Computed values

At the DFT (r2SCAN) level, Sc2RhO5 (P-3c1) shows a calculated energy band gap of 0.00 eV.